Calculated properties

When a (100)-oriented Mn$_{2}$Pt$_{5}$Zn surface (Pbam, no. 55) (film thickness 13.6 Å) is calculated with SOGGA (remark: doubtful: it includes the strain energy of another functional's geometry), the surface energy is 2.52 J/m². When a (100)-oriented CuV$_{3}$ surface (Cmmm, no. 65) (film thickness 9.2 Å) is calculated with PBEsol, the density of states within about 0.2 eV of the Fermi level is 1.127 states/eV per atom.